DFT results

rhombohedral RbAu3Si (11-20) surface (R3m, no. 160), 13.6 Å thick layer
functional: LDA
remark: doubtful: it includes the strain energy of another functional's geometry
surface energy σ: 0.73 J/m2

Sc2SbSe (P-6m2), (11-20) surface, 3.9 Å film
functional: r2SCAN
surface energy σ: 0.62 J/m2

Ba2Bi2S5 (C2/m)
functional: r2SCAN
electron band mass: 0.37 m₀

AgHg2I5 (P1), neutral I interstitial, 32-atom cell
functional: MS0
total magnetization of the cell: 1 μ_B
largest local magnetic moment (spin contribution): 0.195 μ_B

Sr2UCu2S5 (C2/m), (010) surface, 7.8 Å film
functional: HSEsol
electron affinity χ: 3.79 eV

tetragonal RuAl2 (1 0 1) surface (I4/mmm, no. 139), 8.8 Å thick layer
functional: rMGGAC
workfunction: 4.41 eV

orthorhombic MnCo2 (Cmcm, no. 63)
functional: vdW-DF2
remark: doubtful: it includes the strain energy of another functional's geometry
ΔHf: 0.11 eV per atom

cubic Ba2YNbO6 (1 1 0) surface (Fm-3m, no. 225), 5.9 Å thick layer
functional: PBEsol
electron affinity χ: 2.69 eV

trigonal Pt2Ag (10-11) surface (P-3m1, no. 164), 13.6 Å thick layer
functional: HSE06
workfunction: 5.15 eV

tetragonal Ti4PdS8 (I-4m2, no. 119)
functional: PBEsol
Hill-averaged shear modulus GH: 21.87 GPa
Young's modulus (Voigt–Reuss–Hill average): 60.01 GPa
C11: 94.66 GPa
C12: 70.04 GPa
C44: 32.10 GPa
Hill-averaged Poisson ratio: 0.372

orthorhombic CaMgB8 (Pmn21, no. 31)
functional: HSEsol
theoretical band gap: 0.31 eV

MgLaIrGe2 (I-4m2), (100) surface, 12.5 Å film
functional: SevenNet-0 (machine-learned potential)
surface energy σ: 0.84 J/m2

tetragonal MnGaSn (0 0 1) surface (I4/mmm, no. 139), 6.1 Å thick layer
functional: r2SCAN
remark: doubtful
workfunction: 4.68 eV

TiPt6Sn (P4/mmm), neutral Pt-on-Sn antisite, 32-atom cell, from the pure elements
functional: optPBE-vdW
remark: doubtful: it includes the strain energy of another functional's geometry
defect formation enthalpy ΔHf: 0.97 eV

orthorhombic ordered GaP0.2Sb0.8 (Imm2, no. 44)
functional: HSE12
theoretical smallest valence-to-conduction band gap at the same k-point: 0.975 eV

hexagonal Sr3Ca3As4P2 (P-62m, no. 189), neutral Ca_Sr, 36-atom simulation cell, with respect to the elemental phases
functional: PBEsol
defect formation enthalpy ΔHf: -0.03 eV

tetragonal CrMnRh4Al2 (P4/mmm, no. 123), W_Cr, substituted fraction x = 1/4
functional: SevenNet-0 (machine-learned potential)
energy of substitution: 0.15 eV

tetragonal Sr3AsClBr2 (P4/mmm, no. 123), neutral Cl_i, simulation box of 28 atoms
functional: r2SCAN
maximum host-atom displacement Δr_max: 0.935 angstrom

tetragonal Ca3Ag2Zn (1 1 0) surface (P4/mmm, no. 123), 5.1 Å thick layer
functional: PBEsol
theoretical band gap: 0.00 eV

rhombohedral Fe4CoGa2 (R-3m, no. 166), Zn_Fe (next to 3 Co, 7 Fe and 4 Ga), substituted fraction x = 1/16
functional: SevenNet-0 (machine-learned potential)
energy of substitution: 0.38 eV

rhombohedral Ca3UO6 (R-3, no. 148), neutral Vac_U (site 1 of 2), 40-atom simulation cell, with respect to the elemental phases
functional: r2SCAN
remark: doubtful: it includes the strain energy of another functional's geometry
defect formation enthalpy ΔHf: 21.70 eV

NaGaBr4 (Pnma), Te substituting for Br (site 1 of 3), 1 in 16
functional: HSE06
length of lattice vector a: 14.15 angstrom
b-axis length: 7.637 angstrom
lattice parameter c: 7.844 angstrom
mean dopant–nearest-neighbour distance: 2.551 angstrom
volume change per atom: 0.866 %

Rb2PdCl3I (Amm2)
functional: r2SCAN
Hill-averaged shear modulus GH: 7.21 GPa
Young's modulus (Voigt–Reuss–Hill average): 18.11 GPa
Hill-averaged Poisson ratio: 0.255
polycrystalline longitudinal sound velocity: 2.519 km/s
speed of sound (shear waves, polycrystal): 1.444 km/s
Debye characteristic temperature from elastic data: 146.0 K

tetragonal BiTeS2O (P4/nmm, no. 129), neutral Te_Bi, simulation box of 40 atoms
functional: LAK
average DOS within approximately ±0.4 eV of the Fermi level: 0.163 states/eV per atom

L12 NbRu3 (3 1 1) surface (Pm-3m, no. 221), 7.0 Å thick layer
functional: PBEsol
workfunction: 4.38 eV

Pd2InS3 (P-3m1), Sn substituting for In, 1 in 6
functional: r2SCAN
length of lattice vector a: 7.214 angstrom
lattice parameter c: 5.075 angstrom
average distance from the dopant site to its 6 nearest neighbors: 2.774 angstrom
volume change per atom: 0.257 %

orthorhombic Ca2Ga6SiGe (Amm2, no. 38)
functional: PBEsol
average DOS within approximately ±0.4 eV of the Fermi level: 0.293 states/eV per atom

tetragonal BaPtZn3 (I4mm, no. 107), In_Zn (5-fold site), substituted fraction x = 1/15
functional: PBEsol
energy of substitution: -0.11 eV

HgZn2S2Se (P3m1)
functional: PET-MAD-S 1.6+D3(BJ) (machine-learned potential)
B0: 64 GPa

orthorhombic TiSnS3Se (Imm2, no. 44), Sb_Se, substituted fraction x = 1/6
functional: r2SCAN+SOC
remark: doubtful: it includes the strain energy of another functional's geometry
energy of substitution: 1.30 eV

tetragonal MgPd5Ga (P4/mmm, no. 123)
functional: PBEsol
average DOS within approximately ±0.4 eV of the Fermi level: 0.727 states/eV per atom

tetragonal Ru2Ge3 (P-4c2, no. 116), Ag_Ru (site 1 of 3), substituted fraction x = 1/16
functional: HSE06
remark: doubtful: it includes the strain energy of another functional's geometry
energy of substitution: 4.31 eV